Computed values

With PBE, we obtain for AlGaCu2O4 [P-3m1, trigonal] a Voigt–Reuss–Hill shear modulus of 67.87 GPa, a Hill-averaged Young's modulus of 178.1 GPa, a c11 of 249.4 GPa, a c12 of 76.26 GPa and a c13 of 88.13 GPa. Calculations on GaInN2 [P3m1, trigonal] with SevenNet-l3i5+D3(BJ) (machine-learned potential) yield a Voigt–Reuss–Hill shear modulus of 63.57 GPa, a Hill-averaged Young's modulus of 166.5 GPa, a c11 of 234.2 GPa, a c12 of 111.7 GPa, a c13 of 85.56 GPa and a c33 of 281.1 GPa. With SevenNet-l3i5 (machine-learned potential), we obtain for RuIrCo [P3m1] a Voigt–Reuss–Hill shear modulus of 107.2 GPa, a Hill-averaged Young's modulus of 282.7 GPa, a c11 of 509.0 GPa, a c12 of 260.0 GPa, a c13 of 106.1 GPa and a c33 of 419.0 GPa. Calculations on PtRb2H4 [I4/mmm, tetragonal] (on the lattice of K2PtH4) with MACE-MPA-0 (machine-learned potential) yield a Voigt–Reuss–Hill shear modulus of 8.02 GPa, a Hill-averaged Young's modulus of 21.94 GPa, a c11 of 34.99 GPa, a c12 of 22.57 GPa, a c13 of 22.86 GPa and a c33 of 41.70 GPa.